When Ti2I3Br3 in Pm is calculated with PBE+D3(BJ), the average Ti-site bond length (8 nearest neighbors) is 2.761 Å.
We ran GGA-PBEsol on Se₈Sn₃Ti in #65 (at 1 GPa) (remark: doubtful: the cells may differ in a second way, such as a distortion that only some of them made, so their differences needn't come from the stated change) and found that its average Ti-site bond length (8 nearest neighbors) is 2.593 Å.
When TaTiW₂ in #10 is calculated with GGA-PBEsol, the average Ti-site bond length (8 nearest neighbors) is 2.753 Å.
When Mo₅Ti₃ in #12 is calculated with GGA-PBEsol, the average Ti-site bond length (8 nearest neighbors) is 2.717 Å.